{"formula": "V2AgCu", "sg": "P4mm", "xc": "DFT-PBEsol", "bulk elastic modulus [GPa]": 164}